## PbV4Se8 (#12)
r²SCAN results
E_f: -0.9 eV/atom

## Bi12ZnO20 (I23)
r²SCAN results
E_f: -1.2 eV/atom

## Sr2CuAu3Sn4 (#115)
r²SCAN results
E_f: -0.5 eV/atom

## Ac2UNpN6 (#225)
r²SCAN results
E_f: -1.6 eV/atom

## BaYAuTe3 (#12)
r2SCAN+rVV10 results
E_f: -1.4 eV/atom

## Rb2KSbBr6 (P21/c)
r2SCAN+rVV10 results
E_f: -1.5 eV/atom

## CsYTiSe4 (P21/m)
r2SCAN+rVV10 results
E_f: -1.7 eV/atom

## C7H7BrO2 (#4)
r2SCAN+rVV10 results
E_f: -0.2 eV/atom

## BaSr2CaNi (#123)
r²SCAN results
E_f: 0.0 eV/atom

## Re2Sb4O13 (#2)
r2SCAN+rVV10 results
E_f: -1.6 eV/atom

## LaNi3CuAl (P-6m2)
r²SCAN results
E_f: -0.4 eV/atom

## FrPu2Cl6 (#12)
r2SCAN+rVV10 results
E_f: -2.4 eV/atom

## La4RuGa3 (#25)
r²SCAN results
E_f: -0.6 eV/atom

## Ni8GeAs2 (C2/m)
r²SCAN results
E_f: -0.2 eV/atom

## TmLuS2Br2 (#25)
r2SCAN+rVV10 results
E_f: -2.3 eV/atom

## Ca2TiNi3As4 (P-4m2)
r²SCAN results
E_f: -0.8 eV/atom

## Cr3NiP4 (#6)
r²SCAN results
E_f: -0.5 eV/atom

## Cs2PuO2Br4 (#14)
r2SCAN+rVV10 results
E_f: -2.1 eV/atom

## La6CoPd2Pt (#14)
r²SCAN results
E_f: -0.6 eV/atom

## Sb7O6F9 (#39)
r2SCAN+rVV10 results
E_f: -2.0 eV/atom

## Mg2Pd8Si (#71)
r²SCAN results
E_f: -0.5 eV/atom

## Zr2TaZn (#123)
r²SCAN results
E_f: -0.1 eV/atom

## Ba2YCu2CoO7 (#47)
r2SCAN+U results
E_f: -2.2 eV/atom

## LiScPdSn (#216)
r²SCAN results
E_f: -0.8 eV/atom